Relaxed structures from a DFT study of interstitial H in amorphous In2O3 (in cells of 150 atoms)

They can include metastable forms and reference structures, such as a clean host or a free molecule. Learned potentials proposed many of the starting structures, and made any amorphous part.

A periodic cell (HIn60O90, charge +1), relaxed in r2SCAN:
151
Lattice="12.5541 0 0 0 12.5541 0 0 0 12.5541" pbc="T T T"
In 8.252 0.483 0.029
In 11.391 5.903 0.027
O 1.27 10.633 0.031
In 1.513 0.28 0.06
O 7.809 10.196 0.286
O 2.431 8.134 0.522
In 9.742 9.236 0.595
In 3.338 10.147 0.792
O 8.334 2.687 1.13
O 2.269 3.002 1.124
O 3.219 12.289 1.063
O 11.326 2.172 1.221
O 5.273 2.468 1.221
O 6.018 7.427 1.3
O 12.017 7.445 1.315
In 0.546 9.168 1.255
In 8.19 6.368 1.423
In 1.942 6.226 1.534
In 11.292 12.486 1.553
In 5.144 0.247 1.707
O 9.182 12.299 1.653
O 3.979 5.429 1.796
In 6.758 9.354 1.821
O 11.294 10.208 1.798
O 0.196 4.984 1.938
O 10.018 5.333 1.953
O 0.757 0.61 2.101
O 5.032 10.588 2.121
In 0.57 2.905 2.321
O 8.664 8.297 2.265
In 9.976 3.268 2.426
In 6.868 2.937 2.64
In 3.747 3.215 2.564
O 1.921 10.102 2.597
O 6.997 5.133 2.713
O 6.698 0.743 3.12
In 11.619 6.304 3.206
In 5.341 6.58 3.151
In 2.234 12.184 3.276
O 3.849 0.993 3.355
O 1.756 7.114 3.4
In 8.434 12.023 3.613
O 10.909 12.236 3.609
O 7.25 10.203 3.672
O 11.634 2.866 3.848
O 2.109 3.673 3.907
In 11.332 10.124 3.941
O 5.246 3.23 4.062
O 8.507 3.227 4.074
O 4.445 8.43 4.105
O 10.897 8.026 4.207
In 2.243 9.002 4.395
In 5.238 10.333 4.396
O 7.008 7.194 4.454
In 8.604 8.586 4.461
In 8.079 5.38 4.63
In 11.785 0.968 4.893
In 5.333 1.098 4.872
O 10.13 5.463 4.875
O 4.45 5.794 4.918
O 3.176 10.972 4.878
O 1.323 0.662 4.998
In 2.22 5.741 4.976
O 9.523 10.421 4.971
O 0.431 9.926 5.124
O 0.098 5.756 5.182
O 8.458 0.472 5.415
In 2.119 2.543 5.703
In 11.402 4.019 5.716
O 5.793 11.803 5.685
In 8.327 2.422 6.118
In 5.136 4.136 6.076
In 4.835 7.543 6.096
O 2.596 7.701 6.067
In 11.132 7.034 6.194
O 10.531 2.151 6.254
O 9.145 7.688 6.344
O 6.206 2.251 6.37
O 7.157 4.801 6.372
O 3.688 1.416 6.463
O 11.513 12.117 6.503
O 2.8 4.43 6.63
O 6.14 9.074 6.638
In 9.436 11.773 6.679
In 2.604 12.053 6.676
O 0.405 3.034 6.772
In 12.447 10.348 7.132
O 11.463 5.234 7.646
O 12.252 8.191 7.577
In 6.151 11.089 7.634
O 1.866 10.316 7.731
In 7.894 8.413 7.778
O 1.149 0.681 7.928
In 11.642 1.329 7.94
O 8.338 10.505 7.862
In 0.983 4.632 8.031
O 4.527 6.719 7.977
In 1.937 8.168 7.992
O 8.567 2.975 8.127
O 4.152 11.844 8.146
In 5.072 1.572 8.165
O 5.24 3.862 8.3
O 6.715 0.393 8.46
In 7.264 4.603 8.495
O 9.896 0.215 8.594
O 7.055 6.798 8.931
O 1.865 6.297 8.991
O 11.505 10.467 9.011
In 3.792 5.112 9.178
O 6.077 9.868 9.348
In 8.279 1.299 9.454
O 11.7 2.73 9.504
O 2.187 3.663 9.501
In 10.72 4.602 9.547
O 9.278 8.458 9.469
In 2.019 1.466 9.595
In 5.245 7.939 9.575
In 11.397 8.218 9.631
O 3.262 8.748 9.566
In 9.522 10.735 9.713
In 3.352 10.825 9.766
O 4.072 1.423 10.03
O 8.732 5.003 9.992
O 0.699 8.767 10.387
O 11.459 6.338 10.476
O 1.806 12.054 10.487
O 6.97 2.717 10.573
In 8.287 6.976 10.701
O 8.143 11.889 10.728
O 4.194 6.529 10.869
In 0.042 10.792 10.861
In 2.175 7.436 11.02
O 9.371 1.72 11.282
O 6.593 8.193 11.318
In 6.463 10.682 11.265
O 10.691 9.857 11.401
O 1.096 2.035 11.461
O 4.262 3.989 11.483
In 5.278 2.127 11.601
In 11.44 2.092 11.578
O 4.414 10.418 11.575
In 2.18 3.815 11.736
In 8.451 3.686 11.762
O 10.634 4.107 11.776
O 11.889 0.008 12.041
O 1.408 5.71 12.076
H 6.283 7.929 12.207
O 7.225 5.401 12.279
O 6.166 0.241 12.38
O 9.463 7.198 12.418
In 5.141 5.615 12.538

A periodic cell (HIn60O90, charge +1), relaxed in HSE06:
151
Lattice="12.5541 0 0 0 12.5541 0 0 0 12.5541" pbc="T T T"
In 8.257 0.485 0.026
In 11.337 5.93 0.019
In 1.509 0.282 0.059
O 1.247 10.65 0.051
O 7.771 10.206 0.304
O 2.425 8.151 0.524
In 9.703 9.27 0.579
In 3.31 10.159 0.815
O 8.333 2.708 1.138
O 2.262 3.015 1.13
O 3.206 12.297 1.075
O 11.325 2.18 1.225
O 5.269 2.457 1.229
In 0.533 9.167 1.24
O 6.03 7.431 1.308
O 12.081 7.403 1.307
In 8.18 6.377 1.422
In 1.931 6.237 1.529
In 11.298 12.49 1.556
In 5.13 0.256 1.71
O 9.185 12.322 1.66
O 3.993 5.445 1.787
In 6.74 9.351 1.833
O 11.278 10.184 1.791
O 0.211 4.976 1.967
O 10.012 5.339 1.952
O 0.759 0.619 2.097
O 5.02 10.596 2.128
O 8.657 8.309 2.242
In 0.568 2.907 2.326
In 9.976 3.274 2.423
In 6.865 2.934 2.643
In 3.746 3.226 2.551
O 1.897 10.101 2.603
O 7.012 5.129 2.717
O 6.685 0.739 3.128
In 11.617 6.284 3.198
In 5.36 6.577 3.155
In 2.219 12.194 3.28
O 3.848 0.979 3.363
O 1.817 7.106 3.402
In 8.415 12.012 3.604
O 10.947 12.217 3.602
O 7.237 10.202 3.67
O 11.628 2.85 3.849
O 2.124 3.662 3.908
In 11.331 10.109 3.926
O 5.237 3.23 4.047
O 8.504 3.213 4.077
O 4.476 8.446 4.129
O 10.899 8.003 4.181
O 7.055 7.185 4.429
In 8.624 8.576 4.433
In 2.236 9.003 4.395
In 5.208 10.367 4.356
In 8.093 5.364 4.627
In 11.776 0.951 4.903
In 5.319 1.092 4.872
O 10.136 5.439 4.889
O 4.477 5.812 4.924
O 9.521 10.411 4.944
O 3.15 10.979 4.873
O 1.311 0.665 5.008
In 2.234 5.74 4.965
O 0.402 9.877 5.122
O 0.105 5.757 5.17
O 8.487 0.443 5.408
In 2.123 2.544 5.694
In 11.422 4.01 5.715
O 5.769 11.788 5.686
In 8.332 2.382 6.106
In 5.148 4.138 6.055
In 4.839 7.558 6.101
O 2.609 7.704 6.054
In 11.159 7.026 6.174
O 10.551 2.143 6.263
O 6.203 2.254 6.343
O 9.193 7.711 6.325
O 7.142 4.832 6.361
O 3.679 1.42 6.466
O 11.498 12.089 6.511
O 2.81 4.438 6.604
O 6.15 9.036 6.733
In 9.43 11.733 6.679
In 2.593 12.053 6.688
O 0.426 3.046 6.766
In 12.447 10.327 7.129
O 12.265 8.176 7.578
In 6.133 11.084 7.641
O 11.488 5.217 7.654
O 1.86 10.295 7.687
In 7.939 8.385 7.757
O 8.323 10.487 7.883
O 1.129 0.685 7.956
In 11.63 1.312 7.953
In 1.007 4.631 8.019
O 4.509 6.758 7.986
In 1.973 8.164 7.973
O 8.521 2.949 8.102
O 4.126 11.857 8.145
In 5.074 1.583 8.151
O 5.247 3.885 8.286
O 6.706 0.397 8.44
In 7.272 4.61 8.463
O 9.879 0.199 8.585
O 7.065 6.811 8.921
O 1.865 6.305 8.973
O 11.516 10.447 9.019
In 3.795 5.132 9.163
O 5.91 9.963 9.401
In 8.27 1.288 9.452
O 11.654 2.712 9.514
O 2.203 3.671 9.495
In 10.729 4.6 9.549
O 9.302 8.443 9.463
In 2.036 1.45 9.605
In 5.245 7.963 9.563
In 11.414 8.204 9.609
O 3.23 8.758 9.589
In 9.529 10.736 9.718
In 3.424 10.827 9.797
O 4.087 1.448 10.018
O 8.73 4.991 9.967
O 11.426 6.336 10.478
O 0.646 8.743 10.489
O 1.834 12.032 10.494
O 6.983 2.689 10.597
In 8.299 6.966 10.684
O 8.136 11.883 10.73
O 4.213 6.53 10.853
In 0.045 10.786 10.87
In 2.18 7.443 11.028
O 9.369 1.712 11.288
O 6.618 8.198 11.285
In 6.445 10.717 11.292
O 10.653 9.924 11.415
O 1.11 2.036 11.453
O 4.273 3.984 11.509
In 5.284 2.132 11.603
In 11.435 2.096 11.588
O 4.409 10.434 11.635
In 2.199 3.81 11.736
In 8.447 3.683 11.76
O 10.619 4.115 11.781
O 11.901 0.024 12.053
O 1.466 5.706 12.076
H 6.308 7.946 12.171
O 7.228 5.404 12.281
O 6.174 0.255 12.398
O 9.449 7.217 12.415
In 5.141 5.622 12.53

A periodic cell (HIn60O90, charge +1), relaxed in r2SCAN:
151
Lattice="12.5541 0 0 0 12.5541 0 0 0 12.5541" pbc="T T T"
O 1.313 10.68 0.044
In 1.515 0.31 0.064
In 8.326 0.6 0.108
O 2.507 8.144 0.521
In 10.112 8.961 0.71
In 3.399 10.239 0.716
O 3.238 12.375 1.075
O 8.389 2.61 1.176
O 2.294 3.162 1.186
O 11.849 7.596 1.232
O 11.323 2.181 1.261
O 5.316 2.485 1.309
In 0.692 9.146 1.275
In 8.202 6.365 1.437
In 2.057 6.194 1.549
O 6.135 7.404 1.46
O 9.126 12.029 1.594
In 11.276 12.463 1.567
In 5.166 0.313 1.73
In 6.796 9.384 1.732
O 4.051 5.49 1.82
O 0.202 5.065 1.935
O 11.479 10.247 1.879
O 10.032 5.362 2.014
O 0.76 0.646 2.119
O 5.082 10.648 2.063
O 8.717 8.378 2.204
In 0.588 2.946 2.319
In 10.015 3.307 2.47
In 3.81 3.305 2.594
O 2.035 10.152 2.576
In 6.923 2.944 2.683
O 7.062 5.112 2.812
O 6.737 0.746 3.156
In 11.654 6.354 3.211
In 5.393 6.551 3.197
In 2.27 12.238 3.261
O 3.884 1.032 3.392
O 1.666 7.169 3.354
O 7.266 10.201 3.613
In 8.463 12.033 3.643
O 10.834 12.313 3.617
O 11.698 2.901 3.87
O 2.174 3.755 3.958
In 11.361 10.17 3.988
O 5.305 3.21 4.143
O 8.574 3.194 4.103
O 4.479 8.454 4.086
O 10.905 8.064 4.198
In 5.262 10.369 4.341
In 2.27 9.053 4.356
In 8.61 8.61 4.461
O 7.037 7.192 4.552
In 8.126 5.376 4.665
In 11.807 0.987 4.903
In 5.357 1.098 4.921
O 10.159 5.5 4.889
O 3.206 11.019 4.873
O 1.345 0.712 5.008
In 2.228 5.789 4.99
O 4.494 5.781 4.981
O 9.527 10.443 4.977
O 0.114 5.787 5.205
O 0.469 9.983 5.15
O 8.445 0.458 5.48
In 2.129 2.617 5.747
In 11.406 4.04 5.719
O 5.814 11.793 5.703
In 4.921 7.587 6.044
O 2.617 7.734 5.96
In 5.209 4.088 6.099
In 8.353 2.43 6.157
In 11.145 7.058 6.196
O 10.551 2.154 6.258
O 7.269 4.635 6.379
O 9.193 7.775 6.367
O 3.693 1.479 6.483
O 6.236 2.137 6.526
O 11.533 12.104 6.516
O 6.196 9.117 6.605
In 2.577 12.111 6.641
O 2.755 4.532 6.732
In 9.452 11.751 6.721
O 0.397 3.064 6.788
In 12.451 10.337 7.187
O 11.382 5.237 7.636
O 12.31 8.198 7.57
In 6.117 11.053 7.643
O 1.886 10.334 7.743
In 7.89 8.41 7.806
O 1.165 0.733 7.927
O 4.337 6.987 7.947
In 2.106 8.152 7.903
O 8.328 10.519 7.923
In 11.634 1.325 7.954
In 0.879 4.663 8.075
O 4.114 11.879 8.136
In 5.027 1.518 8.247
O 8.606 2.933 8.189
O 5.213 3.945 8.277
O 9.896 0.211 8.609
In 7.263 4.549 8.551
O 7.011 6.752 8.812
O 6.545 0.229 8.885
O 1.736 6.37 8.945
In 3.682 5.213 8.967
O 11.466 10.397 9.074
O 6.137 9.818 9.372
In 8.284 1.272 9.5
O 11.759 2.741 9.507
O 2.164 3.749 9.535
In 10.675 4.566 9.543
O 9.284 8.421 9.516
In 1.955 1.564 9.628
In 5.175 7.968 9.647
In 11.421 8.144 9.568
O 3.141 8.812 9.649
In 3.116 10.89 9.691
In 9.461 10.658 9.812
O 8.717 5.015 10.019
O 4.018 1.537 10.102
O 11.522 6.269 10.411
O 6.987 2.768 10.54
O 1.634 12.136 10.467
O 3.96 6.463 10.742
In 8.201 6.958 10.7
O 0.477 8.733 10.737
O 8.235 11.962 10.849
In 2.066 7.439 11.008
In 12.484 10.799 10.97
In 6.262 11.223 10.979
O 9.412 1.782 11.288
O 6.331 7.619 11.365
O 4.304 10.687 11.436
O 1.132 2.126 11.542
In 11.484 2.137 11.613
In 5.305 2.287 11.648
O 10.561 10.013 11.565
In 2.288 3.907 11.749
O 4.351 4.115 11.678
In 8.485 3.694 11.794
O 10.663 4.118 11.795
H 6.833 8.897 11.924
O 11.886 0.059 12.09
O 1.324 5.736 12.124
O 7.23 9.772 12.312
O 6.21 0.386 12.389
O 7.274 5.255 12.437
In 5.266 5.968 12.412
O 9.476 7.108 12.374
In 11.502 5.889 12.539

A periodic cell (HIn60O90, charge +1), relaxed in HSE06:
151
Lattice="12.5541 0 0 0 12.5541 0 0 0 12.5541" pbc="T T T"
In 11.518 5.893 0
In 1.503 0.299 0.071
In 8.299 0.624 0.092
O 1.277 10.664 0.061
O 2.462 8.16 0.523
In 10.118 8.936 0.703
In 3.367 10.238 0.736
O 3.221 12.36 1.074
O 8.375 2.621 1.176
O 2.265 3.197 1.187
O 11.853 7.607 1.221
O 11.33 2.199 1.264
O 5.287 2.461 1.304
In 0.671 9.166 1.324
In 8.188 6.356 1.436
O 6.12 7.39 1.462
In 2.058 6.216 1.554
O 9.131 12.111 1.598
In 11.277 12.479 1.573
In 5.139 0.301 1.74
O 4.046 5.504 1.814
In 6.776 9.356 1.753
O 0.19 5.103 1.936
O 11.448 10.247 1.888
O 0.763 0.652 2.115
O 9.998 5.351 2.068
O 5.062 10.627 2.068
O 8.713 8.379 2.177
In 0.574 2.968 2.325
In 9.996 3.29 2.468
In 3.796 3.333 2.568
O 2.014 10.15 2.61
In 6.896 2.938 2.675
O 7.044 5.097 2.799
O 6.711 0.746 3.156
In 11.608 6.333 3.223
In 5.4 6.554 3.212
In 2.243 12.239 3.284
O 3.869 0.999 3.397
O 1.75 7.168 3.38
O 7.255 10.208 3.6
In 8.447 12.035 3.626
O 10.864 12.317 3.617
O 11.684 2.912 3.87
O 2.162 3.749 3.942
In 11.352 10.181 3.993
O 5.262 3.22 4.112
O 8.556 3.187 4.091
O 4.485 8.47 4.138
O 10.904 8.059 4.182
In 5.247 10.382 4.335
In 8.634 8.614 4.437
In 2.265 9.057 4.4
O 7.106 7.194 4.476
In 8.137 5.365 4.625
In 11.789 1 4.916
In 5.33 1.09 4.91
O 10.156 5.492 4.933
O 3.178 11.02 4.896
O 1.321 0.713 5.018
In 2.233 5.794 4.993
O 4.501 5.816 4.984
O 9.515 10.456 4.951
O 0.112 5.805 5.193
O 0.436 9.951 5.168
O 8.464 0.462 5.453
In 2.136 2.607 5.716
In 11.423 4.047 5.733
O 5.795 11.784 5.702
O 2.611 7.746 6.03
In 8.333 2.418 6.132
In 5.201 4.112 6.077
In 4.865 7.607 6.094
In 11.151 7.065 6.194
O 10.557 2.175 6.269
O 7.247 4.672 6.332
O 9.226 7.82 6.355
O 3.671 1.461 6.496
O 6.207 2.172 6.451
O 11.502 12.112 6.517
O 2.784 4.508 6.681
O 6.184 9.09 6.666
In 9.429 11.761 6.718
In 2.573 12.111 6.673
O 0.422 3.076 6.768
In 12.421 10.366 7.193
O 12.268 8.223 7.583
O 11.437 5.239 7.659
In 6.105 11.055 7.657
In 7.921 8.418 7.787
O 1.841 10.354 7.753
In 1.985 8.185 7.943
O 8.332 10.521 7.922
O 1.134 0.738 7.964
In 11.616 1.337 7.969
In 0.936 4.651 8.048
O 4.475 6.872 7.972
O 8.52 2.918 8.15
In 5.051 1.557 8.218
O 4.104 11.855 8.15
O 5.248 3.936 8.273
In 7.298 4.607 8.471
O 9.876 0.234 8.597
O 6.58 0.281 8.757
O 7.105 6.756 8.802
O 1.781 6.351 8.92
In 3.723 5.196 9.005
O 11.446 10.445 9.08
O 6.112 9.848 9.402
In 8.274 1.281 9.495
O 11.726 2.75 9.519
O 2.185 3.741 9.53
O 9.284 8.439 9.521
In 1.986 1.539 9.638
In 10.73 4.612 9.574
In 5.213 7.956 9.626
In 11.405 8.196 9.6
O 3.198 8.785 9.579
In 3.142 10.853 9.701
In 9.454 10.67 9.812
O 8.741 4.981 9.999
O 4.045 1.546 10.074
O 11.518 6.329 10.45
O 0.6 8.786 10.528
O 1.677 12.113 10.488
O 7.013 2.682 10.633
In 8.238 6.936 10.688
O 3.978 6.47 10.764
O 8.203 11.942 10.847
In 2.098 7.448 11.006
In 12.509 10.802 10.954
In 6.257 11.15 11.06
O 9.43 1.767 11.293
O 6.366 7.589 11.338
O 1.147 2.114 11.533
O 10.614 9.927 11.532
O 4.288 10.634 11.466
In 11.488 2.136 11.614
In 5.291 2.266 11.653
In 2.285 3.908 11.747
O 4.346 4.101 11.676
In 8.498 3.688 11.786
O 10.683 4.129 11.806
H 6.854 8.842 11.94
O 11.891 0.056 12.095
O 1.349 5.746 12.124
O 7.231 9.716 12.341
O 6.194 0.342 12.415
O 7.283 5.241 12.437
In 5.283 5.952 12.406
O 9.474 7.08 12.386

A periodic cell (HIn60O90, charge +1), relaxed in r2SCAN:
151
Lattice="12.5541 0 0 0 12.5541 0 0 0 12.5541" pbc="T T T"
O 1.368 10.629 0.026
In 8.371 12.541 0.016
O 3.635 0.43 0.145
O 7.906 10.327 0.373
O 2.334 7.948 0.535
In 9.84 9.08 0.634
In 3.586 9.582 0.984
O 2.212 3.192 1.202
O 11.846 7.471 1.245
In 0.561 9.117 1.162
O 11.38 2.18 1.314
O 5.329 2.485 1.325
O 8.345 2.991 1.295
In 8.326 6.205 1.419
O 5.256 7.925 1.376
In 1.93 6.054 1.574
In 11.372 12.489 1.591
In 5.202 0.306 1.726
In 6.723 9.357 1.73
O 3.986 5.423 1.813
O 11.324 10.176 1.793
O 9.258 12.514 1.85
O 0.954 0.591 2.019
O 0.17 4.968 2.02
O 10.104 5.307 1.965
O 4.968 10.754 2.144
O 8.519 8.185 2.182
In 0.58 2.899 2.431
In 10.002 3.276 2.535
O 2.018 10.069 2.544
In 3.735 3.231 2.57
In 6.863 3.013 2.734
O 6.959 5.278 2.777
In 5.276 6.696 3.116
O 6.681 0.795 3.227
In 11.611 6.349 3.182
O 3.795 0.88 3.256
O 1.727 7.092 3.372
In 2.107 12.161 3.452
O 7.195 10.191 3.603
O 11.306 12.17 3.625
In 8.318 12.035 3.673
In 11.33 10.1 3.937
O 11.615 2.841 3.953
O 2.101 3.655 4.014
O 5.189 3.211 4.085
O 8.46 3.301 4.208
O 10.786 8.055 4.16
O 4.395 8.546 4.154
In 5.173 10.44 4.341
In 8.542 8.625 4.415
In 2.21 8.979 4.373
O 6.902 7.286 4.545
In 8.027 5.469 4.722
O 10.089 5.485 4.84
In 5.254 1.132 4.888
O 4.448 5.865 4.863
O 9.47 10.483 4.912
O 3.112 11.011 4.945
In 11.7 0.957 5.041
In 2.187 5.738 5.02
O 1.271 0.751 5.11
O 0.416 9.875 5.141
O 0.05 5.826 5.161
O 8.691 0.532 5.419
O 5.862 11.833 5.655
In 11.415 4.085 5.766
In 2.045 2.656 5.928
In 5.12 4.16 6.025
In 4.899 7.582 6.043
O 2.56 7.674 5.985
In 8.354 2.427 6.215
In 11.064 7.034 6.163
O 9.103 7.742 6.298
O 3.685 1.475 6.421
O 10.591 2.2 6.414
O 6.24 2.301 6.37
O 7.057 4.954 6.469
O 3.047 4.479 6.641
O 11.468 12.038 6.62
O 6.125 9.103 6.747
In 9.374 11.699 6.743
In 2.518 12.114 6.715
O 0.447 3.41 6.967
In 12.442 10.246 7.171
O 11.053 5.255 7.61
O 12.259 8.109 7.569
O 1.876 10.291 7.724
In 6.058 11.106 7.65
In 7.865 8.332 7.779
O 1.113 0.852 7.893
In 2.132 8.146 7.925
O 8.255 10.435 7.936
O 4.24 7.024 7.978
In 11.576 1.257 8.073
O 4.07 11.978 8.12
In 5.05 1.607 8.15
O 6.74 0.436 8.335
O 8.594 3.068 8.273
O 5.158 3.903 8.329
In 7.088 4.638 8.577
O 9.837 0.167 8.674
In 0.387 4.719 8.659
In 3.53 5.15 8.795
O 6.87 6.856 8.937
O 1.683 6.364 8.983
O 11.523 10.297 9.082
In 10.196 4.37 9.39
O 5.495 10.087 9.415
O 11.62 2.794 9.525
O 2.074 3.73 9.547
In 11.396 7.947 9.54
O 9.301 8.331 9.487
In 8.189 1.214 9.579
In 1.997 1.492 9.624
In 5.093 7.981 9.702
In 9.511 10.614 9.738
O 2.989 8.793 9.786
In 3.381 10.858 9.794
O 4.044 1.488 9.979
O 8.425 5.052 10.148
O 11.573 5.919 10.177
O 1.718 12.026 10.398
O 6.884 2.642 10.624
O 7.996 11.74 10.611
O 4.018 6.435 10.788
In 8.046 7.066 10.8
In 1.989 7.335 11.019
O 0.239 8.517 10.973
In 12.516 10.7 10.96
O 6.494 8.377 11.299
In 6.372 10.546 11.313
O 9.298 1.568 11.425
O 1.047 2.05 11.478
O 10.493 10.176 11.563
In 5.18 2.015 11.698
In 11.374 2.115 11.669
In 2.199 3.794 11.74
O 4.255 3.905 11.68
O 10.441 4.062 11.77
O 4.295 10.6 11.827
In 8.291 3.604 11.867
O 11.902 0.027 12.087
O 1.214 5.617 12.095
O 9.515 7.118 12.319
H 3.928 12.124 12.259
O 7.094 5.532 12.384
In 1.532 0.223 12.542
O 6.288 0.196 12.456
In 5.017 5.689 12.487
In 11.444 5.82 12.453

A periodic cell (HIn60O90, charge +1), relaxed in HSE06:
151
Lattice="12.5541 0 0 0 12.5541 0 0 0 12.5541" pbc="T T T"
O 1.29 10.633 0.022
In 8.356 12.535 0.011
O 3.623 0.406 0.155
O 7.894 10.322 0.366
O 2.335 7.961 0.527
In 9.863 9.063 0.635
In 3.647 9.537 1.036
O 2.2 3.241 1.214
O 11.848 7.487 1.213
In 0.582 9.127 1.191
O 11.38 2.193 1.323
O 5.321 2.493 1.332
O 8.344 3.014 1.305
In 8.318 6.214 1.415
O 5.273 8.014 1.452
In 1.945 6.066 1.564
In 11.37 12.498 1.596
In 5.2 0.324 1.738
O 4.012 5.45 1.777
In 6.759 9.403 1.777
O 11.329 10.169 1.807
O 9.252 12.495 1.838
O 0.961 0.584 2.016
O 0.172 5.004 2.014
O 10.08 5.319 2.003
O 8.531 8.198 2.168
O 4.98 10.792 2.179
In 0.569 2.935 2.425
In 9.998 3.288 2.535
O 2.051 10.061 2.538
In 3.733 3.238 2.564
In 6.859 3.019 2.735
O 6.962 5.288 2.776
In 5.291 6.714 3.119
O 6.677 0.807 3.241
In 11.594 6.358 3.166
O 3.8 0.894 3.268
O 1.787 7.095 3.365
In 2.116 12.184 3.454
O 7.206 10.22 3.639
O 11.298 12.187 3.624
In 8.326 12.056 3.672
O 11.616 2.85 3.946
In 11.325 10.111 3.935
O 2.11 3.666 4.007
O 5.182 3.22 4.078
O 10.784 8.053 4.146
O 8.455 3.299 4.207
O 4.399 8.578 4.201
In 5.16 10.467 4.343
In 8.56 8.634 4.417
In 2.21 8.99 4.386
O 6.94 7.297 4.519
In 8.029 5.47 4.709
In 5.252 1.14 4.897
O 10.078 5.479 4.878
O 4.465 5.895 4.86
O 9.481 10.491 4.903
O 3.08 11.03 4.946
In 11.722 0.959 5.04
In 2.188 5.752 5.011
O 1.275 0.767 5.117
O 0.045 5.836 5.131
O 0.397 9.856 5.129
O 8.657 0.518 5.44
O 5.804 11.837 5.683
In 11.43 4.087 5.761
In 2.064 2.665 5.908
In 5.129 4.176 6.005
O 2.548 7.675 5.994
In 11.059 7.03 6.146
In 4.886 7.598 6.056
In 8.353 2.42 6.204
O 9.123 7.781 6.303
O 3.675 1.47 6.441
O 10.613 2.192 6.399
O 6.234 2.312 6.362
O 7.048 4.968 6.445
O 3.071 4.483 6.612
O 11.458 12.028 6.612
In 9.375 11.692 6.741
In 2.513 12.107 6.736
O 6.119 9.089 6.794
O 0.478 3.436 6.938
In 12.426 10.238 7.163
O 11.076 5.237 7.617
O 12.222 8.112 7.555
O 1.847 10.27 7.699
In 6.037 11.104 7.671
In 7.875 8.339 7.776
O 1.084 0.837 7.922
In 2.128 8.148 7.93
O 8.26 10.439 7.938
O 4.246 7.013 7.979
In 11.556 1.245 8.074
In 5.047 1.626 8.144
O 4.044 11.942 8.143
O 8.576 3.066 8.247
O 5.17 3.918 8.326
O 6.706 0.436 8.358
In 7.101 4.653 8.54
In 0.395 4.714 8.642
O 9.815 0.178 8.659
In 3.524 5.141 8.77
O 6.896 6.849 8.919
O 1.688 6.357 8.964
O 11.507 10.32 9.075
In 10.202 4.366 9.387
O 5.495 10.079 9.437
O 11.595 2.782 9.522
O 2.065 3.729 9.541
In 11.391 7.937 9.518
O 9.307 8.323 9.485
In 8.175 1.205 9.579
In 1.998 1.469 9.631
In 5.104 7.958 9.692
In 9.506 10.604 9.74
O 3.012 8.778 9.774
In 3.396 10.838 9.833
O 4.039 1.495 9.959
O 8.427 5.029 10.135
O 11.56 5.918 10.177
O 1.735 12.007 10.411
O 7.992 11.721 10.619
O 6.893 2.612 10.656
O 4.03 6.409 10.785
In 8.059 7.047 10.785
O 0.269 8.512 10.886
In 2.005 7.335 11.015
In 12.501 10.68 10.951
O 6.505 8.342 11.269
In 6.38 10.498 11.321
O 9.293 1.556 11.426
O 1.048 2.036 11.475
O 10.493 10.139 11.554
In 5.178 1.976 11.688
In 11.363 2.11 11.675
In 2.177 3.784 11.733
O 4.225 3.841 11.677
O 10.447 4.061 11.785
In 8.3 3.588 11.868
O 4.311 10.565 11.867
O 11.883 0.038 12.097
O 1.232 5.621 12.088
O 9.505 7.104 12.32
H 3.922 12.099 12.293
O 7.091 5.515 12.388
In 5.021 5.587 12.445
In 11.447 5.835 12.426
In 1.517 0.201 12.539
O 6.284 0.208 12.479
